[r2SCAN+rVV10] MgF2(100) (P4_2/mnm)/TiS2(0001) (P-3m1) interface: work of interfacial separation = 0.213 J/m^2, smallest cross-interface atomic separation = 3.02 angstrom, interface dipole (ID) = 0.234 eV
[r2SCAN+rVV10] MgS(100) (Fm-3m)/MgSiAs2(001) (I-42d) interface: work of interfacial separation = 0.444 J/m^2, smallest cross-interface atomic separation = 2.35 angstrom, interface dipole (ID) = -1.45 eV
[r2SCAN+rVV10] Pbcn V2C(010) on Pbcn Mo2C(010): work of interfacial separation = 7.35 J/m^2, smallest cross-interface atomic separation = 2.02 angstrom, work function of V2C minus that of Mo2C = -0.625 eV
[r2SCAN+rVV10] MgF2(100) (P4_2/mnm)/CuBS2(103) (I-42d) interface: work of interfacial separation = 0.364 J/m^2, smallest cross-interface atomic separation = 1.47 angstrom, interface dipole (ID) = -0.185 eV